When ZrMn2Te4 (C2/m) is calculated with r2SCAN+rVV10, the field gradient Vzz (Mn) is -1.60 ×10²¹ V/m², the field gradient's asymmetry (Mn) is 0.54, the quadrupole coupling size (Mn) is 12.8 MHz, the highest NQR line (Mn) is 3.65 MHz, the field gradient Vzz (Zr) is 3.29 ×10²¹ V/m² and the field gradient's asymmetry (Zr) is 0.40. We ran DFT (r2SCAN) on MoTiP2 (P-3m1) and found that its mean Bader basin volume (Ti) is 9.6 Å³, its mean Bader basin volume (Mo) is 13.5 Å³ and its mean Bader basin volume (P) is 18.0 Å³. When La2Ni3CuSn4 (P-4m2) is calculated with DFT (r2SCAN), the formation energy is -0.6 eV per atom. We ran DFT (r2SCAN) on GaAgMg6 (I4/mmm) and found that its interband ε2 (3 eV) is 3.6 and its interband ε2 (5 eV) is 1.0. When WNb11 (Immm) is calculated with DFT (r2SCAN), the volume is 18 Å³ per atom. When K4Rb3O2I3 (Immm) is calculated with r2SCAN+rVV10, the electron effective mass is 0.36 electron masses. We ran hybrid DFT (HSE06) on Rb2Np(PO4)2 (P-3) and found that its calculated least direct gap is 4.03 eV. We ran DFT (r2SCAN) on In2Pt3Mg2 (R-3m) and found that its volume is 18 Å³ per atom. When Sn12Pt4Sr (Im-3) is calculated with DFT (r2SCAN), the nearest neighbours (Pt–Sn) is 2.68 Å and the nearest neighbours (Sr–Sn) is 3.60 Å. We ran DFT (r2SCAN) on NiTa2Ge (P21/m) and found that its volume is 15 Å³ per atom. We ran DFT (r2SCAN) on Ti2MnLi3Se6 (P-1) and found that its electrons per atom (filled shells, Mn 3d) is 5.3, its band centre from the valence band top (filled shells, Mn 3d) is -3.18 eV, its electrons per atom (filled shells, Ti 3d) is 2.6, its band centre from the valence band top (filled shells, Ti 3d) is -2.71 eV, its electrons per atom (filled shells, Se 4p) is 4.9 and its band centre from the valence band top (filled shells, Se 4p) is -3.13 eV. We ran r2SCAN shifted to the HSE06 gap on Li2Sr3Si2 (Pbcm) and found that its calculated onset above band gap is 0.46 eV, its onset of direct absorption at 10 per μm is 1.44 eV, its direct absorption at 589 nm is 66 per μm and its efficiency of an ideal solar cell 0.5 μm thick by direct absorption is 17.1 %. We ran DFT (r2SCAN) on NbFeAs (Pnma) and found that its elastic constant (C11) is 258 GPa, its elastic constant (C12) is 162 GPa, its elastic constant (C13) is 113 GPa, its elastic constant (C22) is 239 GPa, its elastic constant (C23) is 121 GPa and its elastic constant (C33) is 210 GPa. When GaIr4Y2Si3 (P-4m2) is calculated with DFT (r2SCAN), the nearest neighbours (Ir–Si) is 2.34 Å, the nearest neighbours (Ir–Ga) is 2.46 Å and the nearest neighbours (Y–Ir) is 3.12 Å. When MoRb4F10 (Cm) is calculated with DFT (r2SCAN), the mean Bader basin volume (Rb) is 26.8 Å³, the mean Bader basin volume (Mo) is 7.5 Å³ and the mean Bader basin volume (F) is 15.7 Å³. When NpNa2K3O6 (C2/m) is calculated with hybrid DFT (HSE06), the calculated least direct gap is 3.32 eV, the calculated band gap with spin-orbit coupling is 2.91 eV and the calculated least direct gap with spin-orbit coupling is 2.93 eV. We ran r2SCAN+rVV10 on NH4CuPO4·H2O (Pmn21) and found that its gap slope with pressure is -8.5 meV/GPa, its calculated gap slope with log volume is 0.48 eV, its calculated least direct gap slope with log volume is 0.45 eV, its log moment slope with log volume is 0.00 and its hydrostatic bulk modulus is 56.0 GPa. We ran r2SCAN+rVV10 on InSe2H (Cc) and found that its calculated band gap is 1.0 eV. When Zn4Cu2Pd (I4/mmm) is calculated with DFT (r2SCAN) (remark: elastically unstable), the density is 8.19 g/cm³. When SnGaZn2Ba (I4mm) is calculated with DFT (r2SCAN), the reflectance (450 nm) is 56 %, the reflectance (550 nm) is 54 %, the reflectance (633 nm) is 51 % and the reflectance (650 nm) is 50 %. When Ca3Cu4Sn4 (Immm) is calculated with DFT (r2SCAN), the mean interband ε2 from 800 to 2500 nm is 27. We ran DFT (r2SCAN) on Ir8ScLa3 (R3m) and found that its formation energy is -0.8 eV per atom. When Mn2Ni9Al (P4/mmm) is calculated with DFT (r2SCAN), the field gradient Vzz (Mn) is 0.06 ×10²¹ V/m², the field gradient's asymmetry (Mn) is 0.00, the quadrupole coupling size (Mn) is 0.474 MHz, the highest NQR line (Mn) is 0.142 MHz, the field gradient Vzz (Al) is -0.08 ×10²¹ V/m² and the field gradient's asymmetry (Al) is 0.00. When Cs3PrTb2S6 (C2/m) is calculated with r2SCAN+rVV10, the nearest neighbours (Tb–S) is 2.78 Å, the nearest neighbours (Pr–S) is 2.87 Å and the nearest neighbours (Cs–S) is 3.43 Å. When Rb2LiAmCl6 (Fm-3m) is calculated with r2SCAN+rVV10, the volume is 28 Å³ per atom. We ran DFT (r2SCAN) on HfPdAu4 (C2/m) and found that its permittivity at 633 nm (ε1) is 0.88 and its permittivity at 633 nm (ε2) is 18. When LiGeS (P-3m1) is calculated with hybrid DFT (HSE06), the calculated band gap is 0.4 eV. When YI2F (Immm) is calculated with r2SCAN+rVV10, the electron effective mass is 0.69 electron masses. When Sc4Rh7Sb6 (Im-3m) is calculated with DFT (r2SCAN), the plasma frequency is 2.47 eV, the rms Fermi velocity is 2.93 ×10⁵ m/s and the resistivity times mean free path is 24.5 ×10⁻¹⁶ Ω m². We ran DFT (r2SCAN) on SnTa6Sb (Pm-3) and found that its interband ε2 (0.5 eV) is 61, its interband ε2 (0.75 eV) is 41, its interband ε2 (1 eV) is 32, its interband ε2 (1.25 eV) is 27, its interband ε2 (1.5 eV) is 29 and its interband ε2 (2 eV) is 25. We ran r2SCAN+rVV10 on Mo6SrTe8 (R-3) and found that its plasma frequency is 1.12 eV, its rms Fermi velocity is 1.63 ×10⁵ m/s, its resistivity times mean free path is 76.9 ×10⁻¹⁶ Ω m², its lowest plasma frequency is 0.81 eV, its highest plasma frequency is 1.24 eV and its resistivity times mean free path along best axis is 65.0 ×10⁻¹⁶ Ω m². We ran DFT (r2SCAN) on Ir3FeY2 (R-3m) and found that its electrons per atom (filled shells, Y 4d) is 2.2, its band centre from the Fermi level (filled shells, Y 4d) is -2.78 eV, its electrons per atom (filled shells, Fe 3d) is 6.5, its band centre from the Fermi level (filled shells, Fe 3d) is -3.25 eV, its electrons per atom (filled shells, Ir 5d) is 8.0 and its band centre from the Fermi level (filled shells, Ir 5d) is -2.93 eV.